DFT results

Compound  Symmetry  Case  Theory  Result
KFe₂BiAs  I4mm, tetragonal  -  DFT-PBEsol  ΔHf -0.09 eV atom⁻¹
TaNbSiGe  Pmm2, orthorhombic  pressure: 1.5 GPa  DFT-PBEsol  theoretical band gap 0.00 eV
ordered Hg₀.₅Zn₀.₅S  Cm, monoclinic  -  DFT-PBEsol  harmonic mean of the directional hole effective masses 0.204 m_e
AlSc2Ga3N6  P3m1  -  MACE-MPA-0 (machine-learned potential)  mean atomic volume 10.1 A^3/atom
ScCrH₂  Pmmm, orthorhombic  -  MACE-MPA-0 (machine-learned potential)  lowest zone-center optical phonon frequency (negative if imaginary) 139.8 1/cm
Mn₂Ti₂O₇  C2/m, monoclinic  -  DFT-r2SCAN  largest on-site spin moment 3.710 μB
CsCu₂Br₃  Cmcm, orthorhombic  -  revTPSS  effective mass of electrons 0.33 m_e
LaSi2NbO8  I-4m2  -  DFT-PBE  calculated density 4.748 g/cm³; average nearest-neighbor distance 1.756 angstrom; cell length a 6.946 angstrom; c-axis length 6.031 angstrom; avg. NN distance at the La site (8 neighbors) 2.407 angstrom
Cd₂AuAg  Fm3̄m, cubic  -  DFT-PBEsol  lowest zone-center optical phonon frequency (negative if imaginary) 84.94 1/cm
Ta₂NbVO₁₀  Pmm2, orthorhombic  -  DFT-PBEsol  lowest zone-center optical phonon frequency (negative if imaginary) -524.4 1/cm
PbI2  -  sheet  DFT (LDA)  effective mass of electrons 0.23 m_e
PbHgSSe  Pmm2  -  DFT-r2SCAN  theoretical band gap 0.00 eV